Compound & Symmetry & System & Theory & Remark & Result \\
\hline
KCuF2 & P4/mmm & - & optB88-vdW & doubtful & N(E) within ~0.2 eV of E$_{F}$ 0.229 states/eV per atom \\
Mg$_{2}$SSe & P3m1, #156 & - & r2SCAN & - & average volume per atom 24 Å^3/atom \\
bismuth telluride chloride & P6$_{3}$mc, #186 & uniaxial strain ε = +1.5% along [0001] & rVV10 & - & lowest zone-center optical phonon frequency (negative if imaginary) 19.36 cm-1 \\
ZrSiC$_{2}$ & R3m, #160 & (0001) biaxial strain, ε = +3% & PBE & - & energy relative to the unstrained structure 21.32 meV/atom; average in-plane stress (tensile positive) 8.070 GPa \\